When tetragonal Y$_5$Au$_2$Sn intermetallic (space group #140) is calculated with DFT-r2SCAN, the V/N is 27 Å³ per atom. When tetragonal VCrNi$_{14}$ intermetallic (space group #123) is calculated with DFT-r2SCAN, the V/N is 11 Å³ per atom. When cubic Sc$_2$ZnGa intermetallic (space group #225) is calculated with DFT-r2SCAN, the V/N is 18 Å³ per atom. When tetragonal CaMnFeP$_2$ (calcium manganese iron phosphide) (space group #119) is calculated with DFT-r2SCAN, the V/N is 17 Å³ per atom. We ran DFT-r2SCAN on monoclinic La$_6$NiIr$_2$ intermetallic (space group #14) and found that its V/N is 30 Å³ per atom. We ran DFT-r2SCAN on hexagonal AsSe$_3$Ta$_3$ (space group #176) and found that its V/N is 21 Å³ per atom. When orthorhombic La$_5$Sn$_2$Si$_2$ (lanthanum tin silicide) (space group #64) is calculated with DFT-r2SCAN, the V/N is 31 Å³ per atom. When monoclinic GaSe$_2$Te (space group #6) is calculated with r2SCAN+rVV10, the V/N is 29 Å³ per atom. When trigonal TiV$_3$In$_2$C$_2$ (titanium vanadium indium carbide) (space group #156) is calculated with DFT-r2SCAN, the V/N is 14 Å³ per atom. We ran r2SCAN+rVV10 on monoclinic Br$_4$Ca$_4$Ge (space group #12) and found that its V/N is 30 Å³ per atom. When triclinic La$_3$RuCu intermetallic (space group #2) is calculated with DFT-r2SCAN, the V/N is 28 Å³ per atom. When tetragonal YV$_4$Fe$_8$ intermetallic (space group #139) is calculated with DFT-r2SCAN, the V/N is 14 Å³ per atom.